Calculated properties

rhombohedral Al2AsSb (space group No. 160) | GGA-PBEsol | cell volume per atom 26.3 Å3/atom
rhombohedral GaIn3S6 (space group No. 146) | PET-OMAD-S+D3(BJ) (machine-learned potential) | cell volume per atom 20.4 Å3/atom